Computed values

r²SCAN ΔSCF on HSE06 geometries run on Si(110)/SiO2/HfO2 stack, Si atom (bonded to 4 O at 1.58 to 1.81 Å; 3.3 Å from the defect's centre; 1.3 Å into the amorphous SiO2 from the Si/SiO2 interface at the channel's upper face) at a Si dangling bond (backed by three Si, a centre of the Pb family) (charge +1; 0.5 Å into the Si from the Si/SiO2 interface at the channel's upper face) in a stack (remark: atoms' shifts narrowly missed their lab check; one small model of the interface; the frozen core made Si's shifts 12% too large in test molecules) finished: EB(Si 2p, with defect) − EB(Si 2p, same atom without defect) = 0.81 eV
r²SCAN ΔSCF run on alpha-quartz SiO2 in P3221, vacancy of O, charge 0, atom: Si with 3 O at 1.63 to 1.64 Å and 1 Si at 2.41 Å, 1.4 Å from the defect (remark: such values missed their lab check; the frozen core may make Si's shifts 10 to 20% too large) finished: Si 2p XPS chemical shift relative to the defect-free host = -0.66 eV, initial-state component of the silicon 2p XPS chemical shift, referenced to the defect-free host = -0.15 eV, final-state contribution to the Si 2p core-level shift relative to the perfect crystal = -0.51 eV
r²SCAN ΔSCF on HSE06 geometries run on SiO2/Si(110), Si atom (bonded to 4 Si at 2.36 to 2.64 Å; 2.1 Å from the defect's centre; 6.9 Å into the Si from the interface) at a Si vacancy (charge -2; 6.7 Å into the Si from the interface) in a stack (remark: atoms' shifts narrowly missed their lab check; one small model of the interface; the frozen core made Si's shifts 12% too large in test molecules) finished: EB(Si 2p, with defect) − EB(Si 2p, same atom without defect) = -1.01 eV
r²SCAN ΔSCF run on diamond cubic silicon, germanium–vacancy pair (Ge_Si–V_Si), charge 0, atom: Si with 3 Si at 2.35 to 2.42 Å and 1 Ge at 2.52 Å, 2.5 Å from the defect (remark: such values missed their lab check; the ground state's spin is unsure; one k-point can split like atoms by about 0.3 eV; the frozen core may make Si's shifts 10 to 20% too large; less sure, as charge may have moved towards the hole) finished: Si 2p XPS chemical shift relative to the defect-free host = 0.07 eV, final-state contribution to the Si 2p core-level shift relative to the perfect crystal = -0.16 eV